Computed values

PET-MAD-S 1.6 (machine-learned potential) predicts that a Ga<sub>3</sub>NPSb(11-20) slab (space group No. 156) (3.7 Å thick film) has a surface energy σ of 0.17 J/m^2.

GGA-PBEsol gives nickel-site cadmium (Cd<sub>Ni</sub>) in Cu<sub>2</sub>NiAsS<sub>4</sub> (space group No. 121) (1/4 substitution) a substitution energy E<sub>sub</sub> of -0.17 eV.

WC predicts that Hf<sub>2</sub>Si (space group No. 189) has a DOS within ~0.2 eV of E<sub>F</sub> of 0.457 states/eV per atom.

HSE06 gives CoNiCu (space group No. 129) a DOS within ~0.2 eV of E<sub>F</sub> of 0.373 states/eV per atom, a spin polarisation near the Fermi level of -45.50 % and a max. atomic spin moment m<sub>s</sub> of 2.066 Bohr magnetons.

r²SCAN predicts that a neutral vacant iron site (Va<sub>Fe</sub>) (site 2 of 2) in angelellite (Fe<sub>4</sub>As<sub>2</sub>O<sub>11</sub>) (space group No. 2) (34-site supercell) (remark: not the ground state) has a net spin magnetization integrated over the cell of 32 Bohr magnetons and a max. atomic spin moment m<sub>s</sub> of 4.019 Bohr magnetons.

r2SCAN-L predicts that a neutral Hf vacancy (6-fold site) in Hf4C3Ge (space group P63/mmc) (48-atom cell, from the pure elements) (remark: doubtful: it includes the strain energy of another functional's geometry) has an E<sub>f</sub> of 7.61 eV.

SevenNet-l3i5 (machine-learned potential) gives a neutral Cu vacancy in LiSr2CuO4 (space group P4/mmm) (32-atom cell, from the pure elements) an E<sub>f</sub> of 3.85 eV.

revTPSS gives indium-site lithium (Li<sub>In</sub>) in inverse perovskite Sc<sub>3</sub>InN (1/8 substitution) (remark: doubtful: it includes the strain energy of another functional's geometry) a substitution energy E<sub>sub</sub> of 2.32 eV.

PET-MAD-S 1.6 (machine-learned potential) gives an In<sub>2</sub>AlAsSb<sub>2</sub>(100) slab (space group No. 119) (8.8 Å thick film) a surface energy σ of 0.54 J/m^2.

r²SCAN predicts that In<sub>6</sub>GaTe<sub>4</sub>Se<sub>3</sub> (space group No. 8) has an a of 7.366 Å, a lattice constant b of 4.253 Å and a c-axis lattice parameter of 24.77 Å.

r²SCAN predicts that Nb<sub>3</sub>Au<sub>2</sub> (space group No. 139) has a DOS within ~0.4 eV of E<sub>F</sub> of 0.616 states/eV per atom.

EAM (force field) predicts that Mo<sub>5</sub>Ag (space group No. 12) has a G<sub>H</sub> of 100.0 GPa, a Hill Young's modulus E<sub>H</sub> of 256.1 GPa, a ν<sub>VRH</sub> of 0.281, a v<sub>L</sub> (polycrystal) of 5.706 km/s, a v<sub>t</sub> (polycrystal) of 3.151 km/s and an elastic Debye temperature θ<sub>D</sub> of 413.6 K.

rev-vdW-DF2 predicts that tungsten-site tantalum (Ta<sub>W</sub>) (site 1 of 2) in W<sub>3</sub>O<sub>8</sub> (space group No. 13) (1/12 substitution) has a DOS within ~0.4 eV of E<sub>F</sub> of 0.388 states/eV per atom.

r²SCAN predicts that a Ti<sub>5</sub>PdSb<sub>2</sub>(101) slab (space group No. 140) (11.5 Å thick film) has an electron work function of 3.89 eV.

TASK gives a neutral Al vacancy in CaScPt2Al (space group I-4m2) (45-atom cell) a DOS within ~0.4 eV of E<sub>F</sub> of 0.483 states/eV per atom.

optB88-vdW gives Sc4RhPd2Ag (space group R-3m) a theoretical band-gap energy of 0.00 eV.

r2SCAN+rVV10 predicts that AgCu<sub>2</sub>Al (space group No. 59) has an E<sub>form</sub> of -0.08 eV/atom.

r²SCAN predicts that a TiNbNi<sub>2</sub>Zn<sub>2</sub>(11-20) slab (space group No. 164) (8.5 Å thick film) has a surface energy σ of 2.30 J/m^2.

r2SCAN+SOC predicts that a LaYAsSb(11-20) slab (space group No. 160) (4.3 Å thick film) has an IP of 4.28 eV.

r²SCAN gives Pd<sub>2</sub>TeSe<sub>6</sub> (space group No. 162) (remark: doubtful: it relaxed to a cell whose proportions differ from the given one's by over 8%) an E<sub>form</sub> of -0.17 eV/atom.

HISS gives a 2D form of YGaI<sub>4</sub> (space group No. 12) (3 layers thick) a theoretical band-gap energy of 2.18 eV.

r²SCAN predicts that a neutral Sr vacancy in Sr2In3 (space group Fdd2) (30-atom cell) has an average outward displacement of the defect's nearest neighbors of -0.030 Å and a largest atomic shift in the host crystal of 0.147 Å.

HSE06 predicts that a Ta<sub>2</sub>Mo<sub>9</sub>(100) slab (space group No. 2) (15.5 Å thick film) has a theoretical band-gap energy of 0.00 eV.

HSE06 gives TaAu<sub>4</sub> (space group No. 139) a DOS within ~0.4 eV of E<sub>F</sub> of 0.360 states/eV per atom.